amorphous gallium-zinc oxide (1:5 Ga:Zn), nearest metal to an H on metal at interstitial H (charge -1)
functional: r²SCAN ΔSCF
remark: not checked against measurements; a learned potential made the glass; some sites include a lasting rearrangement of the glass; most sites probably have a lower form
Zn 2p ΔBE spread (1σ over the 26 selected sites that are Zn): 0.25 eV